Simulation summary

| Crystal | System | Theory | Remark | Fermi-referenced Ir 4f7/2 XPS binding energy calibrated to a single measured peak [eV] | XPS chemical shift of Ir 4f7/2 from the substrate component [eV] | Initial-state part of BE(Ir 4f7/2) − BE(substrate Ir 4f7/2) [eV] | Ir 4f7/2 final-state shift vs. the substrate line [eV] |
|---|---|---|---|---|---|---|---|
| Ir(111), with a quarter layer of O in fcc hollows (2×2) | surface Ir atom (bonded to O and 9 Ir, and to N of the adsorbate; 1.1 Å below the adsorbate-free surface's top heavy atom) beside intact adsorbed aniline, coverage 0.98 per nm² | r2SCAN ΔSCF on r2SCAN+rVV10 geometries | its lab check passed, but had no case like this; a bond of the surface opens | 60.93 | 0.13 | 0.07 | 0.06 |